Calculated properties

Crystal  Symmetry  Functional  Lowest zone-center optical phonon frequency (negative if imaginary) [cm⁻¹]
Y4Se3O4  Amm2, orthorhombic  GGA-PBEsol  40.17
BaBe2PAs  I4mm, tetragonal  r²SCAN  86.13
TiIrNiGe  I-4m2, tetragonal  PET-OMat-S (machine-learned potential)  128.6
Zr2Si  I4/mcm, tetragonal  HSE  151.5